DFT results

K₆SbCl₃ (Pmn2₁) by DFT-HSE06 -> calculated minimum direct band gap 1.17 eV
ScBa₃Po₂Se₃ (P6₃/mcm), (112̄0) face by r2SCAN+rVV10 -> surface energy per unit area 0.6 J/m2
Ga₂BeBr₄ (P2₁) by r2SCAN+rVV10 -> hole effective mass in the heaviest direction 2.42 m_e, vertical energy spacing from the valence band edge to the next band below 0.10 eV, closest approach in energy of the next band to the lowest conduction band in the vicinity of the CBM 0.11 eV, minimum splitting between the top two valence bands near the VBM 0.06 eV, energy of the lowest opposite-spin conduction state above the conduction band minimum 0.00 eV, abs(E_v↑ − E_v↓) 0.00 eV
Cu3Au-type Pt₃Sc, (110) face by r2SCAN+rVV10 -> surface energy per unit area 2.6 J/m2
Ge, doped with 10^20.58 cm⁻³ Ga, grown at 900 °C by our DFT code (r2SCAN) -> log₁₀(p/cm⁻³) 20.58, log₁₀ solid solubility (cm⁻³) 20.94
10^16.95 cm⁻³ Mg-doped InP from growth at 850 °C and anion share 0.7 by VASP (PBEsol with hybrid band edges) (remark: in holes, at the solubility limit) -> log₁₀(doping limit/cm⁻³) 17.84
cadmium iodate (Cc) by r2SCAN+rVV10 -> magnetization M 0.0 μ_B/atom
BPO₄ with the ATS framework at 325 K and 3.5 bar by PBE-D3(BJ) -> energy ΔE above the quartz-type phase 2.84 kJ/mol per T
Br|Si2|CH3 at −1% strain with 19×10¹² electrons per cm² by DFT-r2SCAN -> electric-field-induced band gap shift 23 meV, CET 1.40 nm
Al₂MgSiO₆ (R3) by DFT-r2SCAN -> formation energy per atom -3.1 eV atom⁻¹
BBO (I422) by DFT-r2SCAN -> magnetization M 0.0 μ_B/atom
NbTi (Pm3̄m), (110) face by DFT-r2SCAN -> workfunction 4.5 eV
VFeSb (F-43m) by DFT-r2SCAN -> largest atomic magnetic moment 1.81 Bohr magnetons, magnetic polarization J 0.00 T, Fermi-level spin polarization magnitude 97 %
Cu2MgGeO4 (C2/c) by DD-r2SCANH with spin-orbit coupling -> bandgap difference (lowest direct − fundamental, DD-r2SCANH) 0.04 eV
Ga₅CuTe₈ (P4̄2m) by r2SCAN+rVV10 -> density ρ 5.72 g/cm3, energy above the lowest-energy combination of other phases 7 meV/atom, cohesive energy of the solid 3.17 eV atom⁻¹
HfPoSe (Pnma), (001) face by DFT-r2SCAN -> surface energy per unit area 0.0 J/m2